First-principles data

When a surface Rh atom (bonded to 9 Rh, and to C of the adsorbate; level with the adsorbate-free surface's top heavy atom; one of 3 alike) beside the adsorbed product of the step Pt(MeCp)Me3 → Pt(MeCp)Me2* + Me* on bare Rh(111) surface (θ = 1.01 nm⁻²) is calculated with r2SCAN ΔSCF on r2SCAN+rVV10 geometries (remark: its lab check passed, but had no case like this; the product may have lower forms), the core-level Rh 3d5/2 binding energy (from the Fermi level, calibrated to one measured line) is 307.04 eV, the core-level Rh 3d5/2 binding-energy shift (relative to the substrate's own line) is -0.18 eV, the initial-state part of the Rh 3d5/2 shift (relative to the substrate's own line) is -0.28 eV and the final-state (screening) part of the Rh 3d5/2 shift (relative to the substrate's own line) is 0.10 eV.